Calculated properties

[DFT (r2SCAN)] aurivilliusite (Hg2OI): volumetric mass density = 8.65 g/cm^3, ΔE vs. competing phases = -1 meV/atom, E_coh = 1.62 eV/atom
[r2SCAN+U] Cr7WO12 [R-3]: V/N = 10.0 Å³ per atom
[DFT (r2SCAN)] YNi2Al3 [P6/mmm]: K0 = 123 GPa
[DFT (r2SCAN)] TiCuSiP [P4/nmm]: heat of formation = -0.61 eV/atom
[hybrid DFT (HSE06)] Cs2Al2Sb2O7 [P-3m1]: magnetization M = 0.00 μ_B/atom
[r2SCAN+U] Ba3Fe4MoO12 [P1]: heat of formation = -2.29 eV/atom
[DFT (r2SCAN)] ScCr(BO3)2 [R-3]: magnetization M = 0.30 μ_B/atom
[r2SCAN+rVV10] RbFeSeBr2 [Pbcm]: V/N = 31.9 Å³ per atom